{"formula": "gaseous CuCp(thf)", "case": "thf: tetrahydrofuran", "xc": "PBE0-D3(BJ)", "minimum Cu-C distance from the central atom to a ligand [Å]": 1.974, "longest Cu-C bond length, centre to ligand [Å]": 2.655, "central-atom-to-ligand Cu-O distance [Å]": 1.944, "IAO charge on the central Cu [e]": 0.71, "net atomic charge of the central copper atom by Bader partitioning [e]": 0.52}
{"formula": "Cu(111) under a methylated silica monolayer that faces it with 4 methyl groups per Si8O12 cell", "case": "a model of a low-k dielectric", "xc": "r2SCAN+rVV10", "remark": "an idealized interface", "shortest Cu-C distance [Å]": 3.27, "shortest Cu-H distance [Å]": 2.56, "shortest Cu-O distance [Å]": 5.15, "shortest Cu-Si distance [Å]": 4.97, "work function including the monolayer's own dipole [eV]": 4.27, "Bader charge of the monolayer per cell [e]": -0.07}
{"formula": "gaseous Cu(EtCp)2", "xc": "PBE0-D3(BJ)", "minimum Cu-C distance from the central atom to a ligand [Å]": 2.029, "longest Cu-C bond length, centre to ligand [Å]": 3.051, "IAO charge on the central Cu [e]": 1.05, "net atomic charge of the central copper atom by Bader partitioning [e]": 0.67}
{"formula": "gaseous Cu(allyl)2", "xc": "PBE0-D3(BJ)", "minimum Cu-C distance from the central atom to a ligand [Å]": 2.017, "longest Cu-C bond length, centre to ligand [Å]": 2.361, "IAO charge on the central Cu [e]": 0.99, "net atomic charge of the central copper atom by Bader partitioning [e]": 0.61}
{"formula": "gaseous CuCp(py)", "case": "name: (cyclopentadienyl)(pyridine)copper", "xc": "ωB97X-D3(BJ)", "shortest center-to-ligand Cu-C distance [Å]": 2.222, "longest Cu(center)–C(ligand) distance [Å]": 2.239, "R_Cu–N [Å]": 1.933, "θ(Cp-Cu-N) [°]": 178}